DFT results

the (110) BaIn surface (space group Pm-3m, cubic) was studied in r2SCAN, where its work function φ equals 2.72 eV.

Ba2Nb4O18Ti3 (space group P21/c, monoclinic) was studied in r2SCAN, where its formation energy per atom equals -3.19 eV atom⁻¹.

Within r²SCAN+rVV10, LaSb4Y3 (space group Cmmm, orthorhombic) is found to have a formation energy per atom of -1.42 eV atom⁻¹.

Within r²SCAN+rVV10, the (301) surface of Zr5N2 (space group C2/c) is found to have a surface energy of 2.36 J/m^2.

Within the study of doping limits (r²SCAN, against HSE06's band edges), perovskite InLaO3 is found to have an n-type doping limit below the conduction band minimum of 0.36 eV and an E_F − E_V at the p-type doping limit of 0.78 eV.

MoTc2Ti (space group Fm-3m, cubic) was studied in r2SCAN, where its E_surf for the lowest-energy termination of the most easily formed face equals 3.02 J/m^2 and its Φ (lowest-energy face, lowest-energy termination) equals 4.51 eV.

Within r2SCAN, Cd15O8PdTe8 (space group C2, monoclinic) is found to have a formation energy per atom of -0.73 eV atom⁻¹.

CdMg2O6W (space group P21, monoclinic) was studied in r2SCAN, where its bulk elastic modulus equals 158 GPa.